According to ωB97M(2) with measured sublimation enthalpies, the reaction 1/3 [CuCl]3(g) + 1/2 H2(g) → Cu(s) + HCl(g) (remark: the same calculation in ωB97M-V missed its lab check) has an enthalpy of reaction at 298 K of 0.11 eV.
According to ωB97M(2) with measured sublimation enthalpies, the reaction WH2Cp2(g) + 4/3 (CH3)2NNH2(g) → W(s) + 2 cyclo[CH2CH2CH2CHCH](g) + 4/3 CH3NCH2(g) + 2/3 N2(g) (remark: the same calculation in ωB97M-V missed its lab check) has an enthalpy of reaction at 298 K of -1.51 eV.